1. IrSbTe (Pca21), (100) surface, 12.8 Å film: HSE06@PBE electron affinity 4.50 eV
2. TiO2 (P3221), (10-11) surface, 3.9 Å film: r2SCAN+rVV10 electron affinity 4.73 eV; vs measured: TiO2 (rutile, P42/mnm): electron affinity = 4 eV (single crystal, vacuum-reduced n-type, derived using Au work function 4.9 eV, Au Schottky barrier height)
3. ordered GaSe0.5S0.5, two-dimensional crystal: PBEsol (remark: doubtful) electron affinity 3.78 eV
4. In2SeS (P-3m1), sheet, 1 layer: PBE0 (remark: doubtful) electron affinity 3.77 eV
5. ilmenite-type ZnSnO3, (0001) face, film 9.5 angstroms in thickness: HSE06@PBE electron affinity 4.72 eV
6. ordered GeS0.25Se0.75 (#26), two-dimensional crystal, layer count 1: optB88-vdW electron affinity 3.43 eV
7. Zr3PtSeS7, two-dimensional crystal: PBE electron affinity 5.48 eV
8. CdHgSTe (#160), (11-20) face, film 4.4 angstroms in thickness: PBEsol electron affinity 3.88 eV